{"compound": "Sc4PtZn3", "space_group": "Pmmm", "method": "r²SCAN", "resistivity times mean free path along worst axis [×10⁻¹⁶ Ω m²]": 24.1}
{"compound": "RhPd", "space_group": "P3m1, #156", "method": "r²SCAN", "resistivity times mean free path along worst axis [×10⁻¹⁶ Ω m²]": 9.22}